{"formula": "gas-phase reaction MoO2Br2 + cyclo[OSiH2OSiH2OSiH2OSiH2] → MoO2(OSiH2OSiH2OSiH2OSiH2Br)Br", "case": "second reactant: a molecular model of a siloxane ring of four Si; surface modeled: silica", "xc": "ωB97X-D3(BJ)", "molar activation entropy from infinitely separated reactants along the singlet reaction path at 1 bar and 298 K [J/(mol K)]": -209.6, "vibrational zero-point component of Δ‡H on the singlet PES referenced to the separated reactants [kJ mol⁻¹]": 4.5}
{"formula": "amorphous HfO2 with 6.7 OH per nm², carrying the product of O-H* + RuO4 → O-RuO3(OH)*", "case": "H2 adsorbed, 1.19 nm² supercell", "xc": "HSE06-D3(BJ)//r2SCAN+rVV10", "remark": "not checked against measurements; one patch of a glass that a learned potential made", "molecular adsorption energy (negative if bound) [eV]": -0.15}
{"formula": "product complex of the gas-phase abstraction Cu(acac)2 + OH → Cu(CH3C(O)CHC(CH2)O)(acac) + H2O", "case": "triplet; acac: acetylacetonate", "xc": "PBE0-D3(BJ)//ωB97X-D3(BJ)", "remark": "not checked against measurements", "ΔH(298 K) relative to separated reactants [kJ mol⁻¹]": -127.3}
{"formula": "α-Al2O3", "sg": "R-3c", "case": "interstitial O next to interstitial O, charge -1, spin 1/2, about C1 symmetry, nucleus: O with 4 Al at 1.81 to 2.03 Å, 4.05 Å from the atom with the most spin", "xc": "r2SCAN on HSE06 geometries", "remark": "this charge is never the stable one", "¹⁷O C_Q [MHz]": 1.83, "Voronoi spin population of the atom [electrons]": 0.040}
{"formula": "InGaZnO4 quenched into the amorphous state at 270 K ps⁻¹", "case": "O atom (of those within 4 Å) whose 1s level changes most at an O vacancy holding two H (charge 0)", "xc": "r2SCAN ΔSCF", "remark": "not checked against measurements; a learned potential made the glass; some sites include a lasting rearrangement of the glass", "average O 1s chemical shift from the mean oxygen binding energy in the defect-free film (8 sites) [eV]": 0.18, "O 1s core-level binding energy shift relative to the O average in the defect-free film (minimum over 8 sites) [eV]": -0.76, "ΔBE(O 1s) relative to the O mean in the defect-free film (max of 8 sites) [eV]": 0.61, "site-to-site variation (1σ) in the O 1s core-level shift across 8 sites [eV]": 0.46}
{"formula": "gas-phase dissociation Al(OSiH3)⁺ → Al + SiH3O⁺ (rearranged)", "xc": "ωB97M-V//ωB97X-D3(BJ)", "remark": "not checked against measurements", "ΔE_diss(0 K) [eV]": 3.10}
{"formula": "amorphous Si3N4 slab bearing 4.3 NH2 and 4.3 NH per square nanometer of surface", "case": "etch step (*N)2SiF2 + HF(g) → (*N)SiF3 + *NH (HF breaking the Si-N back bond; once the site has reacted with 1 HF), site: Si, initial bonds: F 1.59 Å, F 1.61 Å, N 1.73 Å, N 1.75 Å, bond broken: 1.73 Å, cell area: 1.16 nm²", "xc": "rev-vdW-DF2//r2SCAN+rVV10", "remark": "not checked against measurements; its edge-sharing tetrahedra may be unusually reactive; one patch of a glass that a learned potential made; one site of one small amorphous model; the surface is metastable, as it has a lower form", "product energy relative to the separated reactants [eV]": -0.02}
{"formula": "O vacancy near the SiO2/4H-SiC(11-20) interface", "case": "site in the amorphous SiO2 film, 2.0 Å off interface 1, CN = 2 (Si)", "xc": "HSE06 hybrid DFT", "remark": "one site in one model; the defect moves or rebonds away from this site; a nearby site is lower; a lower state of another sort isn't counted; not converged with the cell's size; this method missed its lab check; includes rebonding", "offset ΔQ of the potential energy minima in the configuration coordinate diagram, 0/-2 [amu^½ Å]": 13.2}